DFT results

Calculations on a Hf atom (bonded to 4 N, and to O of the surface) of intact adsorbed Hf(NEtMe)4 on 0.25 ML O(hcp)/Ru(0001)-(2×2) (coverage 0.57 per nm²) with RPBE ΔSCF on r²SCAN+rVV10 geometries (remark: its lab check passed, but had no case like this; its calibration, in a metal, may not carry over; less sure for a transition metal in a compound) yield an EB(Hf 4f7/2) (EF = 0, calibrated to one experimental line) of 15.53 eV.
With PBEsol ΔSCF on r²SCAN+rVV10 geometries, we obtain for a Hf atom (bonded to 4 N, and to F of the surface) of intact adsorbed Hf(NEtMe)4 on HfO₂(1̄11) (monoclinic, fluorinated, F coverage 18.3 nm⁻²) (coverage 0.76 per nm²) (remark: its lab check passed, but had no case like this; the surface is metastable, as it has a lower form; its calibration, in a metal, may not carry over; a bond of the surface opens; less sure for a transition metal in a compound) a Hf 4f7/2 core-level binding energy (CLBE, from the surface's pre-adsorption vacuum level, aligned to one measured peak) of 21.26 eV.
Calculations on a Hf atom (bonded to 4 Cl, and to O and F of the surface) of intact adsorbed HfCl4 on fluorinated wurtzite ZnO(10-10), with 11.9 F per nm² (coverage 0.75 per nm²) with PBEsol ΔSCF on r²SCAN+rVV10 geometries (remark: its lab check passed, but had no case like this; the surface is metastable, as it has a lower form; its calibration, in a metal, may not carry over; at best metastable, as a reacted form is lower; a bond of the surface opens; less sure for a transition metal in a compound) yield a Hf 4f7/2 core-level binding energy (CLBE, from the surface's pre-adsorption vacuum level, aligned to one measured peak) of 23.48 eV.